Simulation summary

Crystal	Space group	Case	Method	Remark	Result
Cd1 Mg3	-	thin film exposing the (0001) face, around 10 angstroms thick, outermost cadmium swapped out for lead	WC	doubtful	density of states N(E) averaged over approximately E_F ± 0.2 eV 0.373 states/eV per atom
Ir2NiSi6	I4/mmm	(100) surface, 7.9 Å film	vdW-DF-cx	doubtful	density of states N(E) averaged over approximately E_F ± 0.2 eV 0.322 states/eV per atom
(1 1 0)-oriented half-Heusler MnNiAs surface	-	film thickness 10.0 Å	DFT (LDA)	-	density of states N(E) averaged over approximately E_F ± 0.2 eV 0.408 states/eV per atom; largest atomic spin magnetic moment 4.028 μB
niobium(III) nitride (NbN)	-	thin film exposing the (11-20) face, with a thickness of about 7 Å	optB86b-vdW	-	density of states N(E) averaged over approximately E_F ± 0.2 eV 0.550 states/eV per atom
(1 0 0)-oriented Ni5 Pd2 surface	C2/m	film thickness 12.5 Å	DFT (LDA)	-	density of states N(E) averaged over approximately E_F ± 0.2 eV 1.776 states/eV per atom; spin polarisation in the vicinity of the Fermi level -72.24 %; largest atomic spin magnetic moment 0.743 μB
(11-20)-oriented zirconium sulfocarbide MAX phase surface	P6_3/mmc	film thickness 8.5 Å	DFT-PBEsol	-	density of states N(E) averaged over approximately E_F ± 0.2 eV 0.471 states/eV per atom
Fe2 La1 Si2	I4/mmm	-	DFT-PBE	-	density of states N(E) averaged over approximately E_F ± 0.2 eV 0.730 states/eV per atom
As1 P1 Ta2	-	thin film exposing the (010) face, ~8 Å thick ({100} of the parent tetragonal lattice), outermost As replaced by Ge	DFT (LDA)	-	density of states N(E) averaged over approximately E_F ± 0.2 eV 0.629 states/eV per atom
(1 1 0)-oriented Co1 Mn1 Ni1 Pd1 surface	Pmm2	film thickness 4.2 Å	DFT-PBEsol	-	density of states N(E) averaged over approximately E_F ± 0.2 eV 1.114 states/eV per atom; spin polarisation in the vicinity of the Fermi level -62.92 %; largest atomic spin magnetic moment 3.703 μB
metallic silver (Ag)	-	-	DFT-PBEsol	-	density of states N(E) averaged over approximately E_F ± 0.2 eV 0.274 states/eV per atom; mean carrier speed at the Fermi energy 13.98 10⁵ m/s
Mo4 S1 Se1 Te6	Pm	free-standing 2D crystal, 2 ML	DFT (LDA)	-	density of states N(E) averaged over approximately E_F ± 0.2 eV 0.325 states/eV per atom
(0 1 0)-oriented O4 Ru1 Ti1 surface	Cmmm	film thickness 10.0 Å	DFT (LDA)	-	density of states N(E) averaged over approximately E_F ± 0.2 eV 0.637 states/eV per atom; spin polarisation in the vicinity of the Fermi level -9.37 %; largest atomic spin magnetic moment 0.575 μB
(1 0 0)-oriented Ge2 Ni2 Sr1 surface	I4/mmm	film thickness 4.1 Å	vdW-DF-C09	-	density of states N(E) averaged over approximately E_F ± 0.2 eV 0.614 states/eV per atom
elemental selenium (Se)	Pbam	(1 1 0) surface plane, film thickness 10.9 Å	DFT-PBEsol	doubtful	density of states N(E) averaged over approximately E_F ± 0.2 eV 0.423 states/eV per atom
Mo1 Si4 W1	Cmmm	-	DFT-PBEsol	doubtful	density of states N(E) averaged over approximately E_F ± 0.2 eV 0.086 states/eV per atom
(0 0 1)-oriented cubic silicon diphosphide surface	-	film thickness 8.5 Å	DFT (r2SCAN)	-	density of states N(E) averaged over approximately E_F ± 0.2 eV 0.059 states/eV per atom
TiVGe2Si2	F222	(110) surface, 8.4 Å film	DFT-PBEsol	-	density of states N(E) averaged over approximately E_F ± 0.2 eV 0.792 states/eV per atom
nickel (Ni)	-	thin film exposing the (0001) face, with a thickness of about 10 Å	DFT (LDA)	-	density of states N(E) averaged over approximately E_F ± 0.2 eV 2.020 states/eV per atom; spin polarisation in the vicinity of the Fermi level -82.36 %; largest atomic spin magnetic moment 0.674 μB
(1 0 1)-oriented Cu1 Ir2 surface	I4/mcm	film thickness 8.8 Å	PW91	-	density of states N(E) averaged over approximately E_F ± 0.2 eV 1.096 states/eV per atom
WMo2C3	P-6m2	(11-20) surface, 5.8 Å film	r2SCAN+SOC	-	density of states N(E) averaged over approximately E_F ± 0.2 eV 0.514 states/eV per atom
As1 Ga1 In1 N1	P3m1	-	DFT-PBE	-	density of states N(E) averaged over approximately E_F ± 0.2 eV 0.294 states/eV per atom
Ni2GeSi	-	(100) film, about 9 Å thick, with Pt for the outermost Ge	DFT-PBEsol	-	density of states N(E) averaged over approximately E_F ± 0.2 eV 0.495 states/eV per atom
(1 0 0)-oriented Ir1 Si2 Ti1 surface	Pmn2_1	film thickness 5.9 Å	DFT-PBEsol	-	density of states N(E) averaged over approximately E_F ± 0.2 eV 0.624 states/eV per atom
(1 0 0)-oriented Ag1 Cu1 In4 surface	I422	film thickness 6.8 Å	DFT (r2SCAN)	doubtful	density of states N(E) averaged over approximately E_F ± 0.2 eV 0.418 states/eV per atom